Computed values

Within ωB97X-D3(BJ), the reaction of TiCl3F with HCl to form TiCl4 and HF in the gas phase is found to have a r_Ti–Cl (new bond in product 1) of 2.16 angstrom, a Mayer bond order of the new Ti-Cl bond in the first product of 1.20, a Hirshfeld atomic charge of titanium in product 1 of 0.42 e, a r(H–F) for the bond formed in the second product of 0.93 angstrom and a Mayer bond order between the newly bonded H and F atoms in the second product of 0.97.